First-principles data

Ag2ZnSnS4 (I-42m, No. 121) / DFT-r2SCAN / energy relative to the I-4 structure 19.58 meV/atom
LiH2N (P42/ncm, No. 138) / PBE+D3 (remark: doubtful: it includes the strain energy of another functional's geometry) / energy relative to the I-4 structure 19.11 meV/atom
Cu2ZnSnS4 (I-42m) / PET-OMat-S+D3(BJ) (machine-learned potential) / energy relative to the I-4 structure 1.20 meV/atom